Q: What does r2SCAN give for orthorhombic Nb2TiSrN5 (No. 63)?
A: The formation energy is -1.4 eV/atom.